Crystal, Space group, System, Method, Bulk modulus [GPa]
PaTl₃Se₄, "P2/c, monoclinic", -, r²SCAN+rVV10, 33
Au₂LaCaGe₂, "P6̄m2, hexagonal", -, r2SCAN, 71
RhZrSb, "F4̄3m, cubic", -, r2SCAN, 149
PtHfGe, "Pnma, orthorhombic", -, r2SCAN, 190
Fe₂Mn₂N, "P4/mmm, tetragonal", -, r2SCAN, 165
Mo₂MgNd₂O₁₀, "P2₁/c, monoclinic", -, r²SCAN+rVV10, 70
Fr2CdNiF6, R-3m, -, r²SCAN+U, 57
ReMoVB₆, "P3m1, trigonal", -, r2SCAN, 312
Bi₂₅O₂₄Cl₂₇, "Pm, monoclinic", no spin, r²SCAN+rVV10, 31
PbIrLi, "Pnma, orthorhombic", -, r2SCAN, 55
AlCr₃B₂, "Pmm2, orthorhombic", -, r2SCAN, 183
SnTi₆Sb, "Pm3̄, cubic", -, PBE, 117
InCuNiMg, "F4̄3m, cubic", -, r2SCAN, 108
FeAl2CrO6, R3, -, r²SCAN+U, 236
Si2B2O7, P-31m, -, r2SCAN, 244
FeNiRh3Sn, I4/mmm, -, r2SCAN, 206